Simulation summary

According to r2SCAN, BaAgInSn₂ [I-4m2] has an interband ε_2 at 0.5 eV of 63, an interband ε_2 at 0.75 eV of 29, an interband ε_2 at 1 eV of 25, an interband ε_2 at 1.25 eV of 23, an interband ε_2 at 1.5 eV of 20 and an interband ε_2 at 2 eV of 28. According to r2SCAN, LaTiNbIr2 [I-4m2] has an interband ε_2 at 0.5 eV of 43, an interband ε_2 at 0.75 eV of 33, an interband ε_2 at 1 eV of 25, an interband ε_2 at 1.25 eV of 23, an interband ε_2 at 1.5 eV of 24 and an interband ε_2 at 2 eV of 24. At the r2SCAN level, MgCu₄Ge [F-43m] shows an interband ε_2 at 0.5 eV of 0.25, an interband ε_2 at 0.75 eV of 15, an interband ε_2 at 1 eV of 84, an interband ε_2 at 1.25 eV of 124, an interband ε_2 at 1.5 eV of 53 and an interband ε_2 at 2 eV of 20. At the r2SCAN level, Sr₂Au₁₅In₂ [R-3m] shows an interband ε_2 at 3 eV of 8.5 and an interband ε_2 at 5 eV of 4.7. At the r2SCAN level, Y₂Ir₂In [Immm] shows an interband ε_2 at 0.5 eV of 50, an interband ε_2 at 0.75 eV of 35, an interband ε_2 at 1 eV of 22, an interband ε_2 at 1.25 eV of 18, an interband ε_2 at 1.5 eV of 19 and an interband ε_2 at 2 eV of 14. According to r2SCAN, Sc₅CS₄ [I4/m] has an interband ε_2 at 3 eV of 4.9 and an interband ε_2 at 5 eV of 7.4. At the r2SCAN level, Ba₂InGa₂ [C2/c] shows an interband ε_2 at 3 eV of 11 and an interband ε_2 at 5 eV of 4.6. At the r2SCAN level, LaGa₂Al [Ama2] shows an interband ε_2 at 3 eV of 13 and an interband ε_2 at 5 eV of 10.